Calculated properties

Formula; Case; Functional; Remark; Result
substitutional C atom in the top layer of Ir(100); C shifts off the site during geometry optimization; RPBE on rescaled rev-vdW-DF2 geometries; "the same calculation in rev-vdW-DF2 missed its lab check on pure metals; the real surface reconstructs, unlike this one"; "energy cost of replacing one iridium atom by carbon, relative to gaseous CH4 less 2 H2 and to solid iridium 1.89 eV; segregation energy E_seg with respect to the same type of site at a depth of 3.8 Å (negative if this site is favoured) -2.54 eV"
Si-terminated TaSi2(10-12) slab with one Cl atom substituted for Si in its uppermost atomic plane; Cl shifts off the site during geometry optimization; r2SCAN+rVV10 on rescaled rev-vdW-DF2 geometries; the same calculation in rev-vdW-DF2 missed its lab check on pure metals; "Cl-for-Si substitutional energy with μ(Cl) = E(HCl, gas) − ½E(H2, gas) and μ(Si) = E(solid Si) per atom -0.87 eV; segregation energy E_seg with respect to the same type of site at a depth of 4.2 Å (negative if this site is favoured) -4.34 eV"
Au_Ta in a-Ta50Si20N30; unweighted average over sites; r²SCAN; "not checked against measurements; a learned potential made the glass"; substitutional defect formation energy (bulk Au and bulk Ta reservoirs) 2.16 eV
Cu in place of one Ni atom 3.8 Å below the Si-terminated NiSi2(111) surface; -; rev-vdW-DF2; this method missed its lab check on pure metals; Cu-for-Ni substitutional energy E_subst (reference states: pure solid Cu, pure ferromagnetic solid Ni) 1.83 eV
P in place of one Co atom 3.8 Å below the Co/Si-terminated CoSi2(110) surface; -; r2SCAN+rVV10 on rescaled rev-vdW-DF2 geometries; the same calculation in rev-vdW-DF2 missed its lab check on pure metals; P-for-Co substitutional energy with μ(P) = E(PH3, gas) − (3/2)E(H2, gas) and μ(Co) = E(FM bulk Co) per atom 1.34 eV
Ti in place of one Al atom in the top plane of the Al/Rh-terminated RhAl(110) surface; -; r2SCAN+rVV10 on rescaled rev-vdW-DF2 geometries; the same calculation in rev-vdW-DF2 missed its lab check on pure metals; "ΔE_sub (Ti from Ti(s), Al to Al(s)) 0.47 eV; segregation energy E_seg with respect to the same type of site at a depth of 4.3 Å (negative if this site is favoured) 0.09 eV"
Mo(110) with one Mo atom 4.4 Å below the surface replaced by Ge; -; RPBE on rescaled rev-vdW-DF2 geometries; the same calculation in rev-vdW-DF2 missed its lab check on pure metals; ΔE_sub (Ge from Ge(s), Mo to Mo(s)) 0.11 eV
Rh(110) with one Rh atom 4.0 Å below the surface replaced by C; C shifts off the site during geometry optimization; RPBE on rescaled rev-vdW-DF2 geometries; the same calculation in rev-vdW-DF2 missed its lab check on pure metals; "energy cost of replacing one rhodium atom by carbon, relative to gaseous CH4 less 2 H2 and to solid rhodium 3.48 eV; segregation energy E_seg with respect to the same type of site at a depth of 5.2 Å (negative if this site is favoured) 0.06 eV"
Si-terminated NbSi2(10-12) with one Nb atom 4.1 Å below the surface replaced by Zn; -; BEEF-vdW on rescaled rev-vdW-DF2 geometries; the same calculation in rev-vdW-DF2 missed its lab check on pure metals; ΔE_sub (Zn from Zn(s), Nb to Nb(s)) 3.70 eV
Mo in place of one Si atom 4.4 Å below the Si-terminated tetragonal MoSi2(112) surface; -; BEEF-vdW on rescaled rev-vdW-DF2 geometries; the same calculation in rev-vdW-DF2 missed its lab check on pure metals; ΔE_sub (Mo from Mo(s), Si to Si(s)) 2.24 eV
substitutional Ti at the Ni site 0.1 Å below the Ni/Si-terminated NiSi(010) surface; shortest axis b, longest axis c, titanium relaxes out of the lattice site; rev-vdW-DF2; this method missed its lab check on pure metals; "Ti-for-Ni substitutional energy E_subst (reference states: pure solid Ti, pure ferromagnetic solid Ni) 0.16 eV; segregation energy E_seg with respect to the same type of site at a depth of 5.0 Å (negative if this site is favoured) -1.18 eV"
N in place of one Si atom in the top plane of the Si-terminated C49-TiSi2(021) surface; axes a < c < b, N relaxes off the site; r2SCAN+rVV10 on rescaled rev-vdW-DF2 geometries; "the same calculation in rev-vdW-DF2 missed its lab check on pure metals; the real surface would probably be partly covered by its own adatoms"; "substitution energy of N for Si (N referenced to gas-phase NH3 minus 3/2 H2, Si to solid Si) 0.10 eV; segregation energy E_seg with respect to the same type of site at a depth of 5.4 Å (negative if this site is favoured) -2.29 eV"